DFT results

Q: What does r2SCAN give for Pt$_2$BeSi (Pmn2$_1$)?
A: The G-modulus is 70 GPa and the Young's modulus of elasticity is 186 GPa.

Task: estimate the r2SCAN+rVV10 result for monoclinic TlGaSe2 (C2/c).
Answer: G-modulus 8 GPa and Young's modulus of elasticity 22 GPa

Q: What does r2SCAN give for Th2Fe3Pd15 (P4/mmm)?
A: The G-modulus is 57 GPa and the Young's modulus of elasticity is 153 GPa.

Q: What does r2SCAN+U+rVV10 give for MnFe$_6$In$_4$GaO$_{18}$ (Pnnm)?
A: The G-modulus is 73 GPa and the Young's modulus of elasticity is 195 GPa.